Computed values

| formula | symmetry | case | theory | result |
|---|---|---|---|---|
| Li2MgGeTe4 | #82 | - | r2SCAN+rVV10 | V/N 30.9 Å^3/atom |
| Mg2ZnAs2 | #43 | carriers: both | HSE | min[E_VB1(k) − E_VB2(k)] for the top two valence bands near the VBM (HSE06) 0.12 eV; heavier of the HSE06 electron and hole DOS masses 0.34 mₑ |
| V2RhIr | #38 | - | r2SCAN, from the Fermi surface | average plasma frequency 3.41 eV |
| IrV7O16 | Imm2 | (100) surface | r²SCAN | surface energy per unit area 0.66 J/m² |